When the 60 Zn atoms in amorphous Ga-Zn oxide (Ga:Zn = 1:5) (defect-free, quenched sample 6) is calculated with DFT (r2SCAN) (remark: not checked against measurements; a learned potential made the glass), the SD over atoms of the Zn 1s chemical shift (initial state) is 0.23 eV, the lowest initial-state Zn 1s core-level shift (CLS) with respect to the mean binding energy is -0.45 eV and the maximum initial-state Zn 1s binding-energy shift relative to the mean over these atoms is 0.60 eV.

We ran r²SCAN-D4/SMD//B3LYP-D4 on Ge-Ge bond cleavage in Ge(OH)2F-GeH3 (a cluster model of germanium) by OH⁻ in aqueous solution (associative attack at 1 molar etchant, with 3 more water molecules included explicitly) (remark: this method missed its lab check) and found that its ΔG(INT3) vs. separated reactants (bond broken, new group on the center, 25 °C) is 49.7 kJ/mol, its relative Gibbs energy of TS4 (hydrogen transfer, 25 °C, separated reactants taken as zero) is 43.6 kJ/mol and its ΔG(separated reactants → product complex) at 25 °C is -35.6 kJ/mol.

When a zero-bias MIM junction of FE Hf0.5Zr0.5O2(001) (Pca2_1) with Ru(0001) on both sides (8 cation planes thick, ordered alloy, hcp Ru strained to fit the film, abrupt single-domain model, polarization counted from cubic fluorite, polarized from bottom to top, with one O moved from the film's outermost layer into the electrode at the bottom interface, one per 79 Å², neutral cell, planes counted from the interface that the polarization points away from) is calculated with r²SCAN+rVV10 (remark: not checked against measurements; the electrode is strained by up to 5.9%), the N(E_F) in cation plane 1 is 0.060 per eV per cation, the N(E_F) in cation plane 2 is 0.0038 per eV per cation, the N(E_F) in cation plane 3 is 0.00022 per eV per cation, the N(E_F) in cation plane 4 is 1.8e-05 per eV per cation, the N(E_F) in cation plane 5 is 4.9e-05 per eV per cation and the N(E_F) in cation plane 6 is 0.00056 per eV per cation.

When the ligand transfer F* + WCl6 → Cl* + WFCl5, which hands Cl to a top Si atom (originally bonded to 3 O and 1 F) on α-cristobalite SiO2(101) with an F coverage of 4.9 nm⁻² (cell area 1.63 nm²) is calculated with transition-state theory on r²SCAN+rVV10 (remark: this method missed its lab check on barriers), the log10 r (r in s⁻¹ per free site) from the gas phase at 1 Torr, 150 °C is -17.9, the log10 r (r in s⁻¹ per free site) from the gas phase at 1 Torr, 250 °C is -14.5, the log10 r (r in s⁻¹ per free site) from the gas phase at 1 Torr, 350 °C is -12.1, the log10(k/s⁻¹) from the adsorbed state at 150 °C is -10.8, the log10(k/s⁻¹) from the adsorbed state at 250 °C is -6.5 and the log10(k/s⁻¹) from the adsorbed state at 350 °C is -3.7.

We ran DD-PBE0 on HSE06 geometries on the point defect Hg_C in diamond (carbon) (charge 0, spin 1, about C2v symmetry, nucleus: C with 4 C at 1.52 to 1.55 Å, 2.28 Å from the atom with the most spin, mean of 6 alike) and found that its A_iso(¹³C) is 15.9 MHz, its ¹³C anisotropic hyperfine parameter b (A∥ = a + 2b) is 2.25 MHz and its spin density integrated over the atom's Voronoi cell is 0.034 electrons.

We ran r²SCAN with semicore states on a Zn atom (bonded to 4 O at 1.88 to 2.08 Å) in amorphous In-Ga-Zn-O (In:Ga:Zn = 1:4:1) (pristine, quenched model 6) (remark: such values missed their lab check; a learned potential made the glass) and found that its C_Q(⁶⁷Zn) is -26.6 MHz.

We ran r²SCAN molecular dynamics on the recoil ejection of Al(OH) from the surface of OH-bearing amorphous Al2O3, rearranged (Al(OH) given 17.14 eV along the outward surface normal as one unit, bound by 3 Al-O bonds, Al 1.63 Å beneath the top atom, 1.11 nm² cell, T = 0 K, one MD run, leaving fragment counted as the kicked atoms and any ligands that stayed on them, without those that detached) (remark: a learned potential made the glass) and found that its normal-component kinetic energy of the leaving fragment at 83.8 fs is 0.69 eV.

When the S primary knock-on atom (PKA) in molybdenum disulfide (2H, PKA with 3 Mo neighbours, 150 atoms, T = 0 K, r2SCAN+rVV10 lattice, direction [-1 0.04 0.96 0.42], 4° from the closest bond vector, passing 0.2 Å from the Mo atom 2.4 Å ahead, one run with E_PKA = 24.8 eV) is calculated with r²SCAN molecular dynamics, the displacement of the primary knock-on atom from its lattice site at 39.93 fs is 0.76 angstrom, the displacement of the primary knock-on atom from its lattice site at 58.81 fs is 1.73 angstrom, the displacement of the primary knock-on atom from its lattice site at 87.36 fs is 2.69 angstrom, the displacement of the primary knock-on atom from its lattice site at 132.12 fs is 3.15 angstrom, the displacement of the primary knock-on atom from its lattice site at 196.41 fs is 4.51 angstrom and the displacement of the primary knock-on atom from its lattice site at 298.23 fs is 4.75 angstrom.

We ran ωB97X-D3(BJ) on the transition state of the gas-phase reaction CoCp(CO)2 + Si(OCH3)(OSiH3)3 → Co(CH3O)(CO)2 + Si(OSiH3)3(cyclo[CHCHCHCHCH]) (triplet path, step 1 of 2; second reactant: a molecular model of a methoxy group; surface modeled: silica) and found that its r_Co–C (bond cleaved in the reaction) is 2.13 angstrom, its Co-C Mayer bond order (bond broken by the reaction) is 0.82, its r_Si–O (bond cleaved in the reaction) is 1.74 angstrom, its Si-O Mayer bond order (bond broken by the reaction) is 0.78, its Co-O bond distance (bond that forms during the reaction) is 2.06 angstrom and its Co-O Mayer bond order (bond formed by the reaction) is 0.27.

We ran DFT (r2SCAN) on an In atom (bonded to 5 O and 1 H; to 6 O without the defect; 1.96 Å from the defect) at an O vacancy holding one H (charge +1; as H on metal; the missing O was bonded to 1 In, 1 Ga and 1 Zn; nearest metals Zn at 1.9 Å, In at 2.2 Å, In at 3.0 Å, Zn at 3.1 Å and Zn at 3.1 Å) in amorphous In-Ga-Zn-O (In:Ga:Zn = 2:1:3) (remark: such values missed their lab check, which had only other elements; a learned potential made the glass; includes a lasting rearrangement of the glass) and found that its ¹¹⁵In C_Q is -261 MHz and its quadrupolar asymmetry parameter η_Q is 0.71.

We ran RPBE//rev-vdW-DF2 on the reaction TiI4* + H* → TiI3* + HI* on Al-terminated γ-TiAl(110) precovered with 8.8 H per nm² (A = 1.37 nm²) (remark: the barrier may be too high, as the path starts above the reactants' lowest state; the layer rearranges into a higher form than its reference, and a lower one may exist; the path's real top is probably higher; only an estimate, as no saddle converged) and found that its E_a relative to separately adsorbed reactants is 2.53 eV.

We ran r²SCAN ΔSCF on r²SCAN+rVV10 geometries on a C atom (bonded to 2 H and 2 F) of intact adsorbed CH2F2 on amorphous HfO2 with 6.7 OH per nm² (coverage 0.84 per nm²) (remark: not checked against measurements; one small patch, and a learned potential made the glass; less sure, as electrons probably drifted into a level that the hole pulls down) and found that its chemical shift of the carbon 1s binding energy relative to C with 2 H and 2 F neighbours in CH2F2 vapour is -1.43 eV and its relaxation part of the C 1s XPS chemical shift relative to carbon bonded to 2 hydrogen and 2 fluorine atoms in gas-phase CH2F2 is -1.64 eV.

When the N_O-N_O associate in α-quartz germanium dioxide (charge +1, spin 1/2, about C1 symmetry, nucleus: N with 1 N at 1.35 Å and 2 Ge at 1.95 to 1.96 Å, part of the defect and with the most spin) is calculated with PBEsol on HSE06 geometries, the isotropic part of the nitrogen-14 hyperfine tensor is 18.7 MHz, the dipolar hyperfine coupling T of ¹⁴N (A∥ = A_iso + 2T) is 24.0 MHz, the quadrupolar coupling constant C_Q for nitrogen-14 is 3.23 MHz and the spin density integrated over the atom's Voronoi cell is 0.461 electrons.

We ran RPBE//r²SCAN+rVV10 on the etch step (*Ge)3Ge(OCH3) + HCl(g) → (*Ge)2GeCl(OCH3) + *GeH (HCl breaking the Ge-Ge back bond) on Ge(111):H with one H per top Ge (cell area 1.25 nm²) (remark: not checked against measurements) and found that its pre-reaction adsorption energy, negative for a bound state is -0.12 eV and its reaction energy ΔE_r from the isolated reactants to the product is 0.75 eV.

We ran DD-PBE0 on HSE06 geometries on the Ga_Al-V_N associate in w-aluminum nitride (charge +2, spin 1/2, about Cs symmetry, nucleus: Al with 3 N at 1.83 to 1.84 Å, 3.39 Å from the atom with the most spin, mean of 2 alike) (remark: the isotropic part lacks core polarization) and found that its isotropic component of the aluminum-27 hyperfine interaction is 39.5 MHz and its ²⁷Al anisotropic hyperfine constant b (A∥ = a + 2b) is 10.8 MHz.

We ran DFT (r2SCAN) on a free-standing (010) slab, 1.38 nm thick, of palladium monosilicide [#62] (8-layer slab) (remark: not checked against measurements) and found that its energy per atom relative to the bulk crystal at 0 K is 0.192 eV atom⁻¹ and its excess energy normalized by the nominal surface area at 0 K is 1.44 J m-2.